| compound | symmetry | theory | result |
|---|---|---|---|
| GePoO4 | I41/amd | DFT-r2SCAN | average Bader volume of Ge 8.2 Å3; average Bader volume of Po 14.1 Å3; average Bader volume of O 14.4 Å3 |
| ScBr2Cl | C2/m | r²SCAN+rVV10 | average Bader volume of Sc 10.0 Å3; average Bader volume of Br 36.5 Å3; average Bader volume of Cl 32.0 Å3 |
| Er2SrSe4 | Pnma | r²SCAN+rVV10 | average Bader volume of Sr 19.4 Å3; average Bader volume of Er 15.5 Å3; average Bader volume of Se 34.3 Å3 |
| Pd2Ni2ZrHf2As4 | Pm | DFT-r2SCAN | average Bader volume of Hf 13.5 Å3; average Bader volume of Zr 14.1 Å3; average Bader volume of Ni 12.7 Å3; average Bader volume of Pd 18.5 Å3; average Bader volume of As 20.9 Å3 |
| ZrHfAs2Se2 | Imm2 | DFT-r2SCAN | average Bader volume of Hf 13.3 Å3; average Bader volume of Zr 13.5 Å3; average Bader volume of As 23.2 Å3; average Bader volume of Se 24.6 Å3 |
| Sc4MgIr3 | R-3m | DFT-r2SCAN | average Bader volume of Sc 10.5 Å3; average Bader volume of Mg 6.7 Å3; average Bader volume of Ir 30.4 Å3 |
| VTaCu6S8 | P-4m2 | DFT-r2SCAN | average Bader volume of Cu 13.8 Å3; average Bader volume of Ta 12.9 Å3; average Bader volume of V 9.1 Å3; average Bader volume of S 27.0 Å3 |
| AgBSe2 | C2/m | r²SCAN+rVV10 | average Bader volume of Ag 23.1 Å3; average Bader volume of B 7.9 Å3; average Bader volume of Se 30.9 Å3 |